Simulation summary

scalar-relativistic r²SCAN run on two-atom system of uncharged C and Hf in free space, lowest-lying state found, measured from the free-atom dissociation limit (remark: not checked against measurements; lacks spin-orbit coupling, which matters here) finished: interaction energy at a separation of 1.4 Å = 0.158 eV, interaction energy at a separation of 1.5 Å = -2.405 eV, interaction energy at a separation of 1.6 Å = -3.874 eV
optB88-vdW//rev-vdW-DF2 run on AlH2(acac) adsorbed on Al/Rh-terminated RhAl(110), acac: acetylacetonate (remark: the same calculation in rev-vdW-DF2 missed its lab check) finished: surface binding energy of the adsorbate, Eb (negative if bound) = -3.07 eV, formation energy referenced to solid Al and gas-phase CH4, H2O and H2 = 0.82 eV
r²SCAN run on a-InGaZnO4 obtained at a quenching rate of 270 K ps⁻¹, Ga atom (bonded to 4 O at 1.80 to 1.92 Å), quenched structure 3, no defects (remark: such values missed their lab check; a learned potential made the glass) finished: quadrupole interaction constant C_Q of the ⁷¹Ga nucleus = 19.7 MHz, quadrupolar asymmetry = 0.77
HSE run on alpha-quartz silica, cadmium on the silicon site (CdSi), energetically preferred configuration in each charge state (remark: a doubtful state; not checked against measurements) finished: (0/-) defect level above the top of the valence band = 2.60 eV
RPBE//r²SCAN+rVV10 run on otherwise H-terminated Si(110), reaction SiH3Cl(g) → SiH2Cl* + H* (dissociative adsorption) at two top atoms that surface each other across a trough (bare Si and bare Si), surface supercell of 1.25 nm² (remark: r2SCAN+rVV10 missed its lab check on barriers) finished: transition-state energy relative to the adsorbed state = 0.32 eV, ΔETS with reactants at infinite separation as reference = 0.45 eV, reverse barrier = 2.27 eV, overall energy barrier (largest rise from any state to a later one) = 0.45 eV
r²SCAN run on P42/nmc tetragonal ZrO2, Gd on 6.25% of cation sites, compensating O vacancies on 1.56% of O sites, coherent with the (001) plane of the polar phase at -2% biaxial strain, in its own most stable orientation, one SQS supercell (Zr30Gd2O63) (remark: the same calculation in r2SCAN+rVV10 missed its lab check) finished: energy relative to the polar orthorhombic Pca2_1 film = -7.1 meV per formula unit
GGA-PBEsol run on Ru (P63/mmc), Sc on Ru's site at the basal ⟨a⟩ edge dislocation, Burgers vector 1/3⟨11-20⟩, line along ⟨1-100⟩, glide plane (0001), one defect per 9.3 Å of line finished: nearest-neighbor distance of Sc at the dislocation core = 2.56 angstrom, Löwdin charge on Sc at the dislocation core = 0.33 e, core-centre distance of the minimum-energy site = 1.8 angstrom, excess Voronoi volume of its most stable site in the clean dislocation core = 8.9 %
rev-vdW-DF2 on r²SCAN+rVV10 geometries run on Al2O3 (amorphous), reaction Al-O + H2O → Al-OH + H-O of one molecule with one Al-O bond, for one representative 1.78 Å Al–O bond, attacked Al coordinated by 5 O, leaving O by 3 Al, at 129° and 136° to the breaking bond (remark: barely checked against measurements; a learned potential made the glass; other bonds change too; probably about 0.2 eV too low, to judge by coupled cluster on molecules; the search is unsure in glasses with a metal; the attacked bond doesn't fully break; a higher saddle may lie on the way) finished: barrier height ΔE‡ relative to the infinitely separated molecule and glass = 1.82 eV
r²SCAN + Boltzmann transport with a constant mean free path run on Ba2Bi3 (Immm), r²SCAN geometry, a < b < c setting (remark: not checked against measurements; without dispersion, so weakly bound layers or chains may lie too far apart) finished: [ρ(B) − ρ(0)]/ρ(0) (orbital, B ⊥ J, mean of three axes, Bλ = 100 T nm) = 2.2 %, [ρ(B) − ρ(0)]/ρ(0) (orbital, B ⊥ J, mean of three axes, Bλ = 1000 T nm) = 48 %, longitudinal orbital MR (three-axis average, field × mean free path = 100 T nm) = 1.4 %, longitudinal orbital MR (three-axis average, field × mean free path = 1000 T nm) = 23 %
ωB97M-V//ωB97X-D3(BJ) run on gaseous SiCl2(NHtBu), name: (tert-butylamido)dichlorosilicon finished: Si 3p contribution to the hole orbital after ionisation without geometry relaxation = 30 %, Si 3s contribution to the hole orbital after ionisation without geometry relaxation = 24 %, Cl 3p contribution to the hole orbital after ionisation without geometry relaxation = 22 %, N 2p contribution to the hole orbital after ionisation without geometry relaxation = 14 %, ionized-orbital character not attributable to occupied free-atom shells (vertical ionization) = 5 %, root-mean-square orbital radius r_rms of the electron removed by vertical ionization = 1.9 angstrom
r²SCAN+rVV10 run on pristine Cu(111), reaction SiH(NMe2)3 → SiH(NMe2)2* + NMe2* (SiH(NMe2)3 = tris(dimethylamino)silane), supercell area of 0.88 nm² (remark: not checked against measurements) finished: reaction energy with the products still adsorbed, referenced to the separated reactants = -0.99 eV
r²SCAN+rVV10 run on pristine Mo(110), trichloro(cyclopentadienyl)hafnium adsorbed, supercell area of 1.12 nm² (remark: the adsorbed molecule has a nearly broken bond) finished: dipole moment change per cell upon adsorption (positive end outward = positive) = 0.52 e Å, ΔΦ_ads = -0.88 eV, ZPE correction to the adsorption energy = -0.01 eV, ΔS_ads^harm at 250 °C, 1 bar = -204 J/(mol K)
r²SCAN+rVV10 run on amorphous SiCN:H with a hydrogen content of 39 at.% (simulation cell Si36N22C28H54), reaction Si-N + H2S → Si-SH + H-N of one molecule with one Si-N bond, via the lowest-energy TS located among the bonds studied (remark: barely checked against measurements; the glass is a bond-switching model; probably about 0.2 eV too low, to judge by coupled cluster on molecules; not counting bonds whose product is barely a minimum; the attacked bond doesn't fully break; a higher saddle may lie on the way) finished: Ea (from the molecule's lowest state next to the bond) = 0.56 eV
PBEsol (partly with r²SCAN force constants) + T-matrix and Boltzmann transport run on monoclinic hafnium oxide (P21/c), tin on the hafnium site (SnHf), defect conc. 1E20/cm³, charge 0 (remark: the same calculation in r2SCAN missed its lab check; the host's anharmonic force constants fit less well than usual) finished: mean phonon relaxation rate due to defect scattering at 1.5 THz = 1.0 ns⁻¹, mean phonon relaxation rate due to defect scattering at 2 THz = 3.4 ns⁻¹, mean phonon relaxation rate due to defect scattering at 3 THz = 11 ns⁻¹, mean phonon relaxation rate due to defect scattering at 4 THz = 19 ns⁻¹, mean phonon relaxation rate due to defect scattering at 6 THz = 20 ns⁻¹, mean phonon relaxation rate due to defect scattering at 8 THz = 30 ns⁻¹
GGA-PBEsol run on TiO2 in the rutile structure with Al on 2 of the Ti sites and 1 O site left vacant in 16 formula units, film orientation: (100), biaxial strain: +1%, space group: P1, configuration: lowest in energy found (remark: not checked against measurements; the rutile cell can't hold a distortion that may lower it) finished: lowest Γ-point optical phonon frequency (47-atom cell, no LO-TO splitting) = 77 1/cm, frequency of the hardest optical Γ mode in the 47-atom cell with no LO-TO correction = 876 1/cm
r²SCAN run on cubic Laves phase Au2Pb, cell and coordinates from the r²SCAN meta-GGA finished: Fermi velocity averaged over the Fermi surface = 6.00 ×10⁵ m/s
TASK on r²SCAN geometries run on ZnO (P63mc) with Ga on 2.78% of the Zn sites (1.2×10²¹ cm⁻³), periodic array of neutral dopants, at the undoped r2SCAN lattice, no spin-orbit coupling (remark: not checked against measurements) finished: root-mean-square matrix element for electron scattering by dopants, multiplied by the cell volume, at wavevector transfer 0.60 Å⁻¹ and 1.05 eV from the band edge = 50 eV Å³
a mean-field microkinetic model on rev-vdW-DF2 (worse than guessing on published processes) run on thermally driven ALD of Rh on Rh(111) with (1,5-cyclooctadiene)(2,4-pentanedionato)rhodium followed by H2, doses: 10 Pa for 2 s then 100 Pa for 10 s, with 5 s purges, acac: acetylacetonate, cod: 1,5-cyclooctadiene (remark: this model missed its lab check; the model has no sink for the precursor's carbon, so any that stays limits growth; self-limited growth, with solid C favoured) finished: net Rh GPC at 300 °C = 0.29 atoms/nm²
ωB97M-V//ωB97X-D3(BJ) run on gaseous MoMeF4⁻, triplet, anion of: tetrafluoro(methyl)molybdenum (remark: the singlet is spin-contaminated, so the true gap is probably about twice this) finished: ΔE_elec(singlet − triplet) = 0.39 eV
DD-PBE0 on r²SCAN geometries run on added Ru atom in a-GeSe2, average of the lowest-energy sites of the cells (remark: not checked against measurements; a learned potential made the glass; the guest binds to a flaw of the glass in some cells; an electronic state is unsure) finished: (2+/+) defect level above the top of the valence band = 0.23 eV, (+/0) defect level above the top of the valence band = 0.68 eV, (0/-) defect level above the top of the valence band = 1.44 eV
rev-vdW-DF2 run on CH3CH(CH2)OH* → CH3C(CH2)OH* + H* on Ni(111) finished: length of the breaking C-H bond in the transition state = 1.41 angstrom, magnitude of the imaginary frequency at the transition state in the rigid-slab approximation = 686 1/cm, net Bader charge on the adsorbate in the activated complex = -0.28 e, ZPE difference between transition state and initial state = -0.19 eV
r²SCAN+rVV10 run on wurtzite AlN with Gd on 8.33% of the cation sites, (0001) film at -2% biaxial strain, one quasi-random Al44Gd4N48 cell, uniform polarization reversal through the layered hexagonal structure (remark: 4f levels left out) finished: VTS per cation = 19.74 Å^3, c/a at the transition state = 1.522, calculated Eg (at the transition state) = 3.10 eV
r²SCAN+rVV10 run on Y,Gd-codoped polar orthorhombic (Pca2_1) HfO2 with Y on 6.25% and Gd on 6.25% of the cation sites and compensating vacancies on 3.12% of the O sites, fully relaxed, single Hf28Y2Gd2O62 SQS finished: Z*(Y), mean = 3.96 e, Z*(Hf), mean = 5.13 e, Z*(Gd), mean = 3.98 e, Z*(O), mean = -2.57 e
HSE run on 4H-silicon carbide, lead on the silicon site (PbSi), Wyckoff 2b site, 4-fold coordinated by C, mean neighbour distance 1.89 Å finished: nearest-neighbour distance dNN of Pb (neighbour: C), charge 0 = 2.14 angstrom, distance of the Pb atom from the lattice site, charge 0 = 0.01 angstrom